{"compound": "SiGe7", "space_group": "R3, No. 146", "method": "TPSS", "N(E) within ~0.4 eV of EF [states/eV per atom]": 0.219}
{"compound": "Nb3Ru6InGa2", "space_group": "Immm, No. 71", "method": "r2SCAN+SOC", "N(E) within ~0.4 eV of EF [states/eV per atom]": 0.137, "mixing energy relative to NbRu2Ga and NbRu2In in the Fm-3m structure [meV atom⁻¹]": 9.149}
{"compound": "ω-niobium metal", "method": "r2SCAN meta-GGA", "N(E) within ~0.4 eV of EF [states/eV per atom]": 0.966, "frequency of the highest optical mode at Γ in the computed cell [cm-1]": 251.2}
{"compound": "Mo2Ru2CoIrSi6", "space_group": "Fmm2, No. 42", "method": "HSE06 hybrid DFT", "N(E) within ~0.4 eV of EF [states/eV per atom]": 0.327}
{"compound": "Ta2IrAl3", "space_group": "P63/mmc", "method": "WC", "N(E) within ~0.4 eV of EF [states/eV per atom]": 0.519}
{"compound": "Ba2Sr2ZnAu", "space_group": "P-4m2, No. 115", "method": "vdW-DF3-opt1", "N(E) within ~0.4 eV of EF [states/eV per atom]": 1.146, "mixing energy relative to Sr4ZnAu and Ba4ZnAu in the P4/mmm structure [meV atom⁻¹]": 2.024}
{"compound": "WRuNi2", "space_group": "Cmmm", "method": "r2SCAN meta-GGA", "N(E) within ~0.4 eV of EF [states/eV per atom]": 0.712}
{"compound": "epsilon-titanium monoxide", "method": "r2SCAN-L", "N(E) within ~0.4 eV of EF [states/eV per atom]": 0.227}
{"compound": "CoCu5", "space_group": "P2/m", "method": "r2SCAN meta-GGA", "N(E) within ~0.4 eV of EF [states/eV per atom]": 0.382, "spin polarization near EF [%]": -21.10, "frequency of the highest optical mode at Γ in the computed cell [cm-1]": 269.2, "maximum local spin moment [μ_B]": 1.869}
{"compound": "Cu3SbTe4", "space_group": "P-43m", "method": "optPBE-vdW", "N(E) within ~0.4 eV of EF [states/eV per atom]": 0.525}
{"compound": "orthorhombic TiNiSi", "space_group": "Pnma, No. 62", "method": "DFT-LDA", "N(E) within ~0.4 eV of EF [states/eV per atom]": 0.512}
{"compound": "Nb5Bi", "space_group": "Cmmm, No. 65", "method": "HSE06 hybrid DFT", "N(E) within ~0.4 eV of EF [states/eV per atom]": 0.573}
{"compound": "copper(II) carbodiimide (CuCN2)", "space_group": "P2_1/c, No. 14", "method": "rVV10", "N(E) within ~0.4 eV of EF [states/eV per atom]": 0.434, "polycrystalline shear modulus in the Voigt-Reuss-Hill approximation [GPa]": 31.06, "Young's modulus E in the Hill approximation [GPa]": 83.42, "frequency of the highest optical mode at Γ in the computed cell [cm-1]": 1909, "Poisson's ratio (Voigt–Reuss–Hill average)": 0.343, "polycrystalline longitudinal sound velocity [km/s]": 5.663}
{"compound": "ZrNb2N3", "space_group": "P-6m2", "method": "GAM", "N(E) within ~0.4 eV of EF [states/eV per atom]": 0.327}
{"compound": "AsP", "space_group": "P-3m1, No. 164", "method": "optB88-vdW", "N(E) within ~0.4 eV of EF [states/eV per atom]": 0.130}
{"compound": "HfGeSe4", "space_group": "I4_1/a, No. 88", "system": "+2.4% axial strain along [100] at fixed cross-section", "method": "HSE06 hybrid DFT", "N(E) within ~0.4 eV of EF [states/eV per atom]": 0.142, "strain energy Es [meV atom⁻¹]": 5.969, "uniaxial stress (tension positive) [GPa]": 3.438}